a-SiCN:H with 21 at.% H (modeled as Si46N32C26H28), reaction Si-H + HF → Si-F + H2 of one molecule with one Si-H bond, one site selected for low final-state energy, d(Si–H) = 1.48 Å, attacked Si with 1 H and 3 N neighbors, leaving H with 1 Si / PBE0-D3(BJ) on r²SCAN+rVV10 geometries (remark: the glass is a bond-switching model; this glass's gap and easiest reactions may be those of defects) / theoretical gap of the cell at Γ (before the molecule comes): 4.64 eV / theoretical gap of the cell at Γ (with the molecule beside it, before it reacts): 4.63 eV / theoretical gap of the cell at Γ (at the transition state): 4.62 eV / theoretical gap of the cell at Γ (in the product): 4.63 eV
NiCl2(10-14) carrying one additional NiCl2 formula unit, reaction Ni* + 2 Cl* + 2 CO(g) → NiCl2(CO)2(g) at the added Ni atom (originally bonded to 4 Cl), cell area 1.44 nm² / rev-vdW-DF2//r²SCAN+rVV10 (remark: not checked against measurements; its electronic state is in doubt) / overall reaction energy per atom removed: -1.25 eV
cyclo[CCH(O)CHCHCH]_ad + O_ad → cyclo[CCCH(O)CHCH]_ad + OH_ad on the (10-15) surface of Ru / rev-vdW-DF2 / C-H distance in the transition state (breaking bond): 1.41 Å / H-O distance in the transition state (forming bond): 1.20 Å / magnitude of the transition state's imaginary frequency (rigid slab): 1283 cm-1 / net Bader charge on the adsorbate in the transition state: -1.81 e / zero-point correction to the forward barrier: -0.14 eV
amorphous In-Ga-Zn oxide (In:Ga:Zn = 2:2:1), O atom (bonded to 2 In, 1 Ga and 1 Zn at 1.88 to 2.36 Å), defect-free, quenched sample 5 / DFT-r2SCAN (remark: such values missed their lab check; a learned potential made the glass; the sign means little, as η is near 1) / quadrupole coupling C_Q of ¹⁷O: -2.21 MHz / field-gradient asymmetry η: 0.95